First-principles data

| Formula | Symmetry | Theory | Calculated band gap [eV] | experiment |
|---|---|---|---|---|
| TaNb2Sb3 | No. 109 | mBEEF | 0.00 | - |
| Mg3O2Se | No. 9 | DFT (LDA) | 1.65 | - |
| ordered Rb0.5K0.5F | No. 225 | DFT (r2SCAN) | 7.43 | - |
| FeSi2 | No. 136 | DFT (LDA) | 0.26 | FeSi2 (orthorhombic β, Cmce): band gap 0.85 eV (298 K, direct) |
| Ta2V2CN | Imm2 | HSE12s | 0.00 | - |
| Ti3Mo2WGe2Si | Amm2 | WC | 0.00 | - |
| InAl3Sb3As | P3m1 | hybrid DFT (HSE06) | 0.38 | - |
| Y2PtPd | Fm-3m | hybrid DFT (HSE06) | 0.00 | - |